Q: What does LAK with a full core hole on r2SCAN geometries give for an O atom (neighbours Ga at 2.02 Å (which has 5 O), In at 2.07 Å (5 O), In at 2.11 Å (5 O), Ga at 2.20 Å (5 O); 2.73 Å from the defect) at an O vacancy (charge 0; the missing O was bonded to 2 In and 2 Ga; nearest metals Ga at 1.5 Å, In at 1.9 Å, In at 2.3 Å, Ga at 2.5 Å and Ga at 3.4 Å) in amorphous In-Ga oxide (In:Ga = 1:2) (1 eV broadening, energy scale calibrated to ZnO's measured peak) (remark: such values missed their lab check; a learned potential made the glass)?
A: The oxygen K-edge photoabsorption onset (defined by σ reaching 0.25 Mb) is 531.39 eV, the O K-edge XAS centroid (528–548 eV) is 538.97 eV, the energy position of peak 1 of 4 in the O K-edge X-ray absorption near-edge structure is 532.7 eV, the absorption peak position E_peak at the O K edge (peak 2 of 4) is 534.5 eV, the energy position of peak 3 of 4 in the O K-edge absorption spectrum is 540.9 eV and the energy of the 4th of 4 peaks in the oxygen K-edge X-ray absorption spectrum is 544.5 eV.

Task: estimate the DFT-r2SCAN result for the 48 Zn atoms in gallium zinc oxide (amorphous, 1 Ga per 2 Zn) (defect-free quenched configuration #3) (remark: not checked against measurements; a learned potential made the glass).
Answer: Zn 1s XPS binding energy shift from the all-Zn average (initial-state approximation, mean of the 38 sites coordinated to 4 O) 0.02 eV and Zn 1s XPS binding energy shift from the all-Zn average (initial-state approximation, mean of the 10 sites coordinated to 5 O) -0.06 eV

Q: What does HISS give for a manganese-on-zirconium substitution in baddeleyite (zirconia) (overall spin moment 1 μB when the defect charge is +2, 2 μB when it is +1) (remark: the spin is unsure; may be a broken-symmetry spin state; the host itself traps this carrier about as well; this method missed its lab check)?
A: The (2+/+) CTL above the VBM is 0.88 eV and the (2+/+) CTL below the CBM is 5.26 eV.

Q: What does r2SCAN+rVV10 on rescaled r2SCAN geometries give for Cl trapped at a vacancy of Si in Mo3Si in Pm-3n (remark: not checked against measurements)?
A: The base-10 logarithm of the number of vacancies per host atom needed to bind half of the chlorine atoms at 100 °C is -87.9, the base-10 logarithm of the number of vacancies per host atom needed to bind half of the chlorine atoms at 400 °C is -49.4 and the base-10 logarithm of the number of vacancies per host atom needed to bind half of the chlorine atoms at 800 °C is -31.5.

Task: estimate the r2SCAN+rVV10 result for the reaction N-H* + Co(iPr-amd)2 → N-Co(iPr-amd)* + HiPr-amd (first ligand exchange; iPr-amd = N,N'-diisopropylacetamidinato) on β-Si3N4 (0001) surface with NH2 and NH densities of 6.0 and 6.0 nm⁻², respectively (in-plane supercell area 1.50 nm²) (remark: not checked against measurements; a structure isn't fully relaxed).
Answer: precursor-state adsorption energy before reaction (negative = bound) -0.97 eV, reaction energy from separated reactants to separated products 0.45 eV, energy of reaction from isolated reactants to isolated products, at the best site identified 0.03 eV and reaction energy ΔE, separated reactants → adsorbed products (before desorption) -0.57 eV

Task: estimate the binary-encounter-Bethe (BEB) theory on G0W0 levels//ωB97X-D3(BJ) result for gaseous Ru(iPrCp) (name: (isopropylcyclopentadienyl)ruthenium) (remark: not checked against measurements).
Answer: electron-impact total ionization cross section (TICS) at 8 eV 1.16 Å², electron-impact total ionization cross section (TICS) at 10 eV 2.89 Å², electron-impact total ionization cross section (TICS) at 12 eV 4.79 Å², electron-impact total ionization cross section (TICS) at 15 eV 8.51 Å², electron-impact total ionization cross section (TICS) at 20 eV 14.9 Å² and electron-impact total ionization cross section (TICS) at 30 eV 23.4 Å²

Task: estimate the PBE0-D3(BJ)//ωB97X-D3(BJ) result for the gas-phase ligand exchange NbCp(CO)4 + AlCl3 → NbCl(CO)4 + AlCpCl2 (remark: not checked against measurements).
Answer: ΔrH(298 K) 147.0 kJ/mol

Q: What does DFT-r2SCAN give for an O atom (bonded to 3 Ga; 2.80 Å from the defect) at an O vacancy (charge 0; the missing O was bonded to 1 In and 2 Ga; nearest metals Ga at 1.3 Å, In at 1.9 Å, Ga at 2.0 Å, Zn at 3.3 Å and Ga at 3.4 Å) in a-InGaZnO (In:Ga:Zn = 1:4:1) (remark: not checked against measurements; a learned potential made the glass; with the core hole its sign may differ)?
A: The initial-state O 1s binding energy relative to the average for oxygen in the defect-free film is -0.40 eV and the initial-state oxygen 1s core-electron binding energy minus that of the same atom without the defect is -0.19 eV.